Calculated properties

thermal ALD of Rh on Rh(111) from Rh(acac)(CO)2, then H2O2, doses: 10 Pa for 2 s then 100 Pa for 10 s, with 5 s purges, acac: acetylacetonate
functional: a mean-field microkinetic model on rev-vdW-DF2 (worse than guessing on published processes)
remark: this model missed its lab check; the model has no sink for the precursor's carbon, so any that stays limits growth; saturation is unsure, as dense layers rebuild the surface; self-limited growth
net growth per cycle of rhodium at a deposition temperature of 200 °C: 4.4 atoms/nm²